crystal	case	method	remark	energy of the initial state relative to the neutral dangling bond alone, H2 in the gas and a hole at the valence edge of InP [eV]	energy of the final state relative to the neutral dangling bond alone, H2 in the gas and a hole at the valence edge of InP [eV]
In dangling bond (back-bonded to two P and one O) near the Al2O3/In-terminated InP(001) interface	0.5 Å into the InP from interface 1, the upper cation-terminated (001) face of InP against Al2O3, total charge +1, reaction: In-H + H on an anion → bare In + H2	HISS	one path at one site in one model; an end point may not be fully relaxed; not checked against measurements	-2.10	-1.74